Computed values

| crystal | functional | remark | Gibbs free energy change on adsorption (harmonic) at 200 °C and 10 Pa [eV] | Gibbs free energy change on adsorption (harmonic) at 300 °C and 10 Pa [eV] | Gibbs free energy change on adsorption (harmonic) at 400 °C and 10 Pa [eV] |
|---|---|---|---|---|---|
| SiH4/MoSi2(110) (tetragonal phase, Mo/Si-terminated) | optB88-vdW//rev-vdW-DF2 | the same calculation in rev-vdW-DF2 missed its lab check on binding energies | -0.06 | 0.17 | 0.40 |